## alpha-Al2O3 (R-3c), interstitial O next to interstitial O, charge +1, spin 1/2, about C1 symmetry, nucleus: Al with 6 O at 1.77 to 2.16 Å, 2.85 Å from the atom with the most spin
PBEsol on HSE06 geometries results
²⁷Al quadrupolar coupling constant: -10.0 MHz
spin-up minus spin-down electron count in the atom's Voronoi cell: 0.002 electrons

## bare Ru(0001) surface, reaction SiMe3(NHSiMe3) → hmds* + H* (by N-H scission; SiMe3(NHSiMe3) = hexamethyldisilazane), 1.01 nm² cell, gas at 10 Pa
transition-state theory on r2SCAN+rVV10 results
remark: this method missed its lab check on sticking probabilities; with estimated vibrations
log₁₀ of the Arrhenius prefactor for the surface reaction starting from the adsorbed state, in s⁻¹, at 250 °C: 10.6
log k (base 10, k in s⁻¹) for the surface reaction from the adsorbed state at 250 °C: 3.0

## CH3-functionalized a-SiO2 with 4.1 Si-CH3 sites per nm², C atom (in a molecule with no bond to the surface; bonded to 2 H and 2 C) of intact adsorbed Si(nPr)(OMe)3, coverage 0.69 per nm²
r2SCAN ΔSCF on r2SCAN+rVV10 geometries results
remark: its lab check passed, but had no case like this; one small patch, and a learned potential made the glass
C 1s core ionization energy (relative to the vacuum level of the surface with no adsorbate, calibrated using one experimental peak): 289.59 eV

## InGaZnO4 (P2/m), Re on Ga's site, Ga and Zn ordered in rows, charge +3, spin 1/2, about Cs symmetry, nucleus: O with 1 Re at 1.87 Å and 3 In at 2.34 to 2.38 Å, 1.87 Å from the atom with the most spin
HSE results
¹⁷O principal hyperfine coupling constant (smallest in magnitude): 8.59 MHz
¹⁷O HFC principal value Aii (second largest in magnitude): 12.8 MHz
largest-magnitude principal value of the ¹⁷O hyperfine tensor: -36.0 MHz
core spin-polarisation contribution to A_iso(¹⁷O): 9.54 MHz